With HISS, we obtain for interstitial H in amorphous In-Sn-Zn-O with an In:Sn:Zn atomic ratio of 4:1:1 (realization no. 2 of the 150-atom cell) (remark: a learned potential made the glass; not checked against measurements) an E_c − E(+1/-1) between the ground-state sites of the two charge states (q = -1: hydride only) of -0.93 eV and an energy of the conduction band minimum relative to the (+1/-1) transition level, between each charge state's most favourable site of -0.71 eV.
With DD-PBE0, we obtain for interstitial O in amorphous In-Ga-Zn-O with an In:Ga:Zn atomic ratio of 1:2:1 (at a site where it rests at charge 0 as a peroxide ion, with O bonded to In at 2.11 Å, In at 2.21 Å, and O bonded to Zn at 2.03 Å, Zn at 2.21 Å, In at 2.25 Å) (remark: a learned potential made the glass; not checked against measurements, and a related check on crystals missed; a single hole may be bound too weakly; one site in one model) a trap depth E_c − E_t (-/0) of 0.52 eV, a trap depth E_c − E_t (2-/-) of 1.90 eV, a trap level E_t − E_v (-/0) of 3.32 eV and a trap level E_t − E_v (2-/-) of 1.94 eV.
With HISS, we obtain for interstitial O in amorphous In-Ga-Zn-O with an In:Ga:Zn atomic ratio of 2:1:1 (at a site where it rests at charge 0 as a peroxide ion, with O bonded to In at 2.18 Å, Ga at 2.19 Å, In at 2.24 Å, and O bonded to In at 2.11 Å) (remark: a learned potential made the glass; not checked against measurements, and a related check on crystals missed; a single hole may be bound too weakly; one site in one model; a lower form of another sort isn't counted) a trap depth E_c − E_t (-/0) of 0.29 eV, a trap depth E_c − E_t (2-/-) of 2.06 eV, a trap level E_t − E_v (-/0) of 2.94 eV and a trap level E_t − E_v (2-/-) of 1.17 eV.
Calculations on interstitial H in amorphous In-Sb-O with an In/Sb atomic ratio of 5/1 (per-site values, averaged) with HSE06 (relaxed in HSE06) (remark: a learned potential made the glass; not checked against measurements; the RPA puts such levels lower in energy) yield a conduction band minimum minus the (+1/-1) transition level (hydride centers only at charge -1) of -1.40 eV.
With DD-PBE0, we obtain for interstitial O in amorphous Ga-Zn-O with an Ga/Zn atomic ratio of 1/1 (site stable as a peroxide at charge 0, O coordinated by Ga (1.92 Å) and Ga (1.93 Å), its partner O by Zn (2.04 Å) and Zn (2.13 Å)) (remark: a learned potential made the glass; not checked against measurements, and a related check on crystals missed; a single hole may be bound too weakly; one site in one model; may include the glass's own relaxation; includes a lasting rearrangement of the glass; a lower form of another sort isn't counted) a trap depth E_c − E_t (2-/-) of 2.64 eV and a trap level E_t − E_v (2-/-) of 1.46 eV.
With HISS, we obtain for interstitial O in amorphous In-Ga-Zn-O with an In:Ga:Zn atomic ratio of 5:1:3 (site whose relaxed q = 0 state is a peroxy group, bonds in Å: first O to Zn 1.97 and In 2.35, second O to In 2.11 and 2.16) (remark: a learned potential made the glass; not checked against measurements, and a related check on crystals missed; a single hole may be bound too weakly; one site in one model) a trap depth E_c − E_t (2-/-) of 1.46 eV and a trap level E_t − E_v (2-/-) of 1.48 eV.
Calculations on the F_O defect in a-In-Ga-Zn-O with a cation ratio of In:Ga:Zn = 3:2:1 (fourfold-coordinated O site, originally 1.87 Å from Ga, 2.04 and 2.09 Å from two Zn, 2.10 Å from In) with hybrid DFT (HSE06) (remark: a learned potential made the glass; not checked against measurements; one site in one model; one of its charges may have a lower form; includes a lasting rearrangement of the glass) yield a trap depth E_c − E_t (-/+) of -1.12 eV.
With hybrid DFT (HSE06), we obtain for interstitial H in amorphous In-Al-Zn-O with an In:Al:Zn atomic ratio of 3:1:2 (per-site values, averaged) (remark: a learned potential made the glass; not checked against measurements; the RPA puts such levels lower in energy; some of its traps are shallow in r2SCAN, and may ionise in a larger cell) a trap depth E_c − E_t (-/+) of -0.61 eV and an E_CBM − ε(+1/-1), with any energy-lowering hop made in each charge state of -0.63 eV.
With HISS, we obtain for N_O in amorphous In-Ga oxide (In:Ga = 1:5) (at the oxygen site whose three bonds to gallium measured 1.84, 1.85 and 2.14 Å before defect formation) (remark: a learned potential made the glass; not checked against measurements, and a related check on crystals missed; one site in one model) a trap depth E_c − E_t (-/+) of 1.29 eV and a trap level E_t − E_v (-/+) of 2.92 eV.
Calculations on a H interstitial defect in α-quartz GeO2 with DD-RSH-CAM (remark: the host's gap may be too wide; not checked against measurements) yield a trap depth E_c − E_t (-/+) of 1.51 eV.
Calculations on interstitial H in amorphous In-Ge-O with an In/Ge atomic ratio of 5/1 (realization no. 6 of the 155-atom cell) with hybrid DFT (HSE06) (remark: a learned potential made the glass; not checked against measurements; the RPA puts such levels lower in energy) yield an E_c − E(+1/-1) between the ground-state sites of the two charge states (q = -1: hydride only) of -1.27 eV and an energy of the conduction band minimum relative to the (+1/-1) transition level, between each charge state's most favourable site of -1.08 eV.
Calculations on a F-for-S substitution in 2H-MoS2 with hybrid DFT (HSE06) (remark: this method missed its lab check) yield a trap depth E_c − E_t (0/+) of 0.85 eV.
Calculations on interstitial O in amorphous Ga-Zn-O with an Ga/Zn atomic ratio of 1/2 (site stable as a peroxide at charge 0, O coordinated by Ga (1.94 Å) and Ga (1.94 Å), its partner O by Zn (2.05 Å) and Zn (2.06 Å)) with HSE06 (relaxed in HSE06) (remark: a learned potential made the glass; not checked against measurements, and a related check on crystals missed; one site in one model; a lower form exists; includes a lasting rearrangement of the glass) yield a trap depth E_c − E_t (2-/-) of 1.64 eV, a trap level E_t − E_v (2-/0) of 1.25 eV and a trap level E_t − E_v (2-/-) of 1.18 eV.
With hybrid DFT (HSE06), we obtain for interstitial H in amorphous In-Si oxide (In:Si = 5:1) (155-atom sample no. 2) (remark: a learned potential made the glass; not checked against measurements; the RPA puts such levels lower in energy) an E_c − E(+1/-1) between the ground-state sites of the two charge states (q = -1: hydride only) of -0.99 eV and an energy of the conduction band minimum relative to the (+1/-1) transition level, between each charge state's most favourable site of -0.54 eV.
Calculations on a-SnO2:H_i (realization no. 5 of the 156-atom cell) with DD-PBE0 (remark: a learned potential made the glass; not checked against measurements) yield an E_c − E(+1/-1) between the ground-state sites of the two charge states (q = -1: hydride only) of -1.00 eV and an energy of the conduction band minimum relative to the (+1/-1) transition level, between each charge state's most favourable site of -0.35 eV.
Calculations on interstitial H in amorphous In-W-Zn-O with an In:W:Zn atomic ratio of 3:1:2 (realization no. 5 of the 155-atom cell) with hybrid DFT (HSE06) (remark: a learned potential made the glass; not checked against measurements; the RPA puts such levels lower in energy) yield an E_c − E(+1/-1) between the ground-state sites of the two charge states (q = -1: hydride only) of -0.30 eV and an energy of the conduction band minimum relative to the (+1/-1) transition level, between each charge state's most favourable site of 0.44 eV.